Computed values

With HSE06@PBE, we obtain for a two-dimensional (2D) nanosheet of BiSbTe3 an EA of 4.22 eV.